First-principles data

compound & symmetry & theory & remark & V/N [Å³/atom] \\
\hline
Mn₂RuSi & F-43m & r2SCAN & doubtful: the run may have ended in a false, metastable or unconverged electronic or spin state & 13.3 \\
BiSb₃S₄Te₂ & Cm & MACE-MPA-0+D3(BJ) (machine-learned potential) & - & 26.6 \\